When TlGeSe$_{3}$ in P1, No. 1 is calculated with DFT-r2SCAN, the crystal density is 5.77 g/cc, the signed distance to the hull of all other phases (positive above) is 22 meV atom⁻¹ and the E$_{coh}$ is 3.07 eV/atom. We ran r2SCAN+U on SrFe$_{4}$O$_{7}$ in C2/c, No. 15 and found that its crystal density is 3.94 g/cc and its signed distance to the hull of all other phases (positive above) is 32 meV atom⁻¹. When BiSi$_{2}$Se$_{6}$ in P2$_{1}$, No. 4 is calculated with r2SCAN+rVV10, the mean atomic volume is 28.7 Å³ per atom. We ran DFT-r2SCAN on a (100) slab of Lu$_{2}$Ta$_{3}$ReRu$_{9}$Sn$_{5}$ in I$\bar{4}$m2, No. 119 and found that its specific surface energy is 2.11 J m⁻². When CsKCu4F12 in I-4m2 is calculated with DFT-r2SCAN, the maximum local moment m$_{max}$ is 0.98 μB, the magnetisation μ$_{0M}$ is 0.00 T and the energy by which FM order is favored over the best competing order is -45 meV per magnetic atom. We ran DFT-r2SCAN on a (110) slab of PbPdSe in P2$_{1}$3, No. 198 and found that its specific surface energy is 0.51 J m⁻². We ran DFT-r2SCAN on CaLaMgTaO$_{6}$ in P2$_{1}$, No. 4 and found that its bulk modulus is 153 GPa. We ran r2SCAN+rVV10 on Bi$_{2}$CdHfS$_{6}$ in Pbcn, No. 60 (treated as non-magnetic) and found that its theoretical direct band gap is 2.12 eV. When NiScSe in Immm, No. 71 is calculated with r2SCAN+rVV10, the mean atomic volume is 18.7 Å³ per atom. We ran DFT-r2SCAN on a (001) slab of LuYCo$_{2}$C$_{2}$ in P4$_{2}$/mcm, No. 132 and found that its specific surface energy is 1.96 J m⁻². When YMnAl$_{4}$ in F$\bar{4}$3m, No. 216 is calculated with DFT-r2SCAN, the enthalpy of formation is -0.24 eV/atom. When the (10-1) surface of Ca6Mg3Al in P21/m is calculated with DFT-r2SCAN, the specific surface energy is 0.64 J m⁻². When CaMg$_{3}$Zn$_{2}$Bi$_{4}$ in C2/m, No. 12 is calculated with r2SCAN+rVV10, the crystal density is 6.54 g/cc, the E$_{coh}$ is 2.44 eV/atom and the DOS(E$_{F}$) is 0.091 per eV per atom. When TiNbMn2Ge2 in P-62m is calculated with DFT-r2SCAN, the crystal density is 7.14 g/cc, the signed distance to the hull of all other phases (positive above) is -1 meV atom⁻¹, the E$_{coh}$ is 4.73 eV/atom and the DOS(E$_{F}$) is 0.45 per eV per atom. We ran r2SCAN+rVV10 on Cu3VO6 in P-1 and found that its crystal density is 5.35 g/cc, its signed distance to the hull of all other phases (positive above) is 6 meV atom⁻¹ and its E$_{coh}$ is 4.82 eV/atom. We ran DFT-r2SCAN on YCu$_{3}$O$_{6}$ in Ia$\bar{3}$, No. 206 and found that its total magnetic moment per atom is 0.00 μ_B/atom.